Computed values

1. a-Si3N4 slab terminated by NH2 (4.3 nm⁻²) and NH (4.3 nm⁻²), reaction N-H* + Hf(NMe2)4 → N-Hf(NMe2)3* + HNMe2 (Hf(NMe2)4 = tetrakis(dimethylamido)hafnium) at a full inhibitor layer of butanoic acid (bound by nPrCOOH + NH2* → C4H7O2* + NH3; 4.3 per nm²), 1.16 nm² cell: ωB97M-V//r2SCAN+rVV10 (remark: not checked against measurements; from a constrained structure, not a true saddle; its edge-sharing tetrahedra may be unusually reactive; one patch of a glass that a learned potential made; the slab has a lower form) transition-state energy (relative to the separated reactants) 3.89 eV, activation barrier (from the adsorbed state) 4.70 eV, shift of the transition-state energy by the inhibitor (inhibited less uninhibited surface, each at its best site) 4.88 eV
2. SiOCH model surface of methylated a-SiO2 (2.8 Si-CH3/nm², 1.4 OH/nm²), reaction Ru(tmm)(CO)3 → Ru(tmm)(CO)2* + CO (Ru(tmm)(CO)3 = tricarbonyl(trimethylenemethane)ruthenium) at a full inhibitor layer of (dimethylamino)trimethylsilane (bound by SiMe3(NMe2) + H* → SiC3H9* + C2H7N; 0.7 per nm²), 1.45 nm² cell: r2SCAN+rVV10 (remark: not checked against measurements; one patch of a glass that a learned potential made; the slab may have a lower form) transition-state energy (relative to the separated reactants) 1.34 eV, activation barrier (from the adsorbed state) 1.89 eV, shift of the transition-state energy by the inhibitor (inhibited less uninhibited surface, each at its best site) 0.14 eV, reaction energy (from the separated reactants to the adsorbed products) 1.15 eV, reaction energy (from the separated reactants to the separated products) 1.37 eV